SrCa2Ti2O7 in I4/mmm by r²SCAN => shear modulus μ 99 GPa, Young's modulus 249 GPa